Computed values

crystal; space group; theory; remark; result
Hf4Fe4Cu2Rh2AlIn3; Fmm2; HSE12s; not the ground state; net magnetization 0.7 μB per atom
IrRhCoCu; P3m1; r²SCAN; -; formation energy from the elements 0.0 eV/atom
YGaPbSi; No. 123; r²SCAN; -; "ρ 7.361 g cm⁻³; mean nearest-neighbour distance 2.907 Å; a 4.387 Å; c 9.233 Å; average nearest-neighbor distance at the 12-coordinate Pb site 3.393 Å"
MnAsSiO; No. 51; PBEsol; not the ground state; net magnetization 0.7 μB per atom